Computed values

- perovskite-type BaZrO₃ in which calcium replaces 4 of the barium atoms in 8 formula units, single quasirandom atomic arrangement, relaxed to σij = 0: LDA (remark: not checked against measurements; the perovskite cell's tilts and polarity may come from its cation order) formation energy relative to 0.5 perovskite BaZrO₃ + 0.5 perovskite CaZrO₃ 180.9 meV per formula unit